First-principles data

Ag3Cu (P4/mmm), (110) surface, 6.0 Å film
functional: HSE03
work function: 4.15 eV

monoclinic YSc₄ (C2/m, no. 12), neutral Sc on the Y site, 30-atom cell, Y-rich
functional: HSE06
remark: doubtful: it includes the strain energy of another functional's geometry
defect formation energy: -0.22 eV

tetragonal ZrTiPd (I4mm, no. 107), (110)-oriented surface, 11.2 Å film
functional: PBEsol
work function: 3.93 eV

monoclinic FeIr₄ (C2/m, no. 12), Zn incorporated on the Fe sublattice, 1 in 6
functional: HSE06
remark: doubtful: it includes the strain energy of another functional's geometry
substitution energy: 0.27 eV

monoclinic TaNb₆Ru₇ (C2/m, no. 12), (100)-oriented surface, 9.2 Å film
functional: HSE06
work function: 4.11 eV

orthorhombic Sr₃GeO (Imma, no. 74)
functional: r2SCAN
lattice constant a: 7.119 Å
lattice constant b: 10.10 Å
lattice constant c: 7.157 Å

monoclinic Pt₆Ni₅Al (C2/m, no. 12), (100)-oriented surface, 19.4 Å film
functional: r2SCAN
net moment: 0.50 μB per atom

BaLaAu₄, (11-20) film, about 7 Å thick (on the ordered crystal's own axes), with Ag for the outermost Au
functional: HSE06
remark: doubtful
density of states within about 0.2 eV of the Fermi level: 0.455 states/eV per atom

trigonal BaMnPtO₆ (P312, no. 149), neutral Pt on the Mn site, 54-atom cell, from the pure elements
functional: r²SCAN+rVV10
defect formation energy: 4.37 eV

orthorhombic Pb₃Zr₂TiO₉ (Amm2, no. 38), neutral Pb monovacancy (site 2 of 2), 30-atom cell
functional: r2SCAN
mean outward shift of the defect site's first shell of neighbours: 0.222 Å
largest shift of a host atom: 0.282 Å

rhombohedral Cs₂SrSe₂O₈ (R-3m, no. 166)
functional: r2SCAN
mean electron mass: 0.51 electron masses

Zn4HgSeTe4 (P1)
functional: vdW-DF-cx
mean electron mass: 0.07 electron masses

tetragonal Mg₂Pt₅AsP (P4mm, no. 99)
functional: MS-B86bl
computed band gap: 0.00 eV

monoclinic BaMg₇Al₅ (Cm, no. 8), neutral interstitial Al, 26-atom cell, from the pure elements
functional: r2SCAN
defect formation energy: 1.37 eV

VPd2Zn (P4/mmm), neutral Zn vacancy, 32-atom cell
functional: r2SCAN
density of states within about 0.4 eV of the Fermi level: 0.679 states/eV per atom

monoclinic AgH₃NBr (P2₁/m, no. 11), Hg incorporated on the Ag sublattice, 1 in 8
functional: PBEsol
substitution energy: 0.79 eV